Computed values

We ran r2SCAN+rVV10 on Cu3NbTe2Se2 (space group Cmm2) and found that its magnetization M is 0.0 μ_B/atom.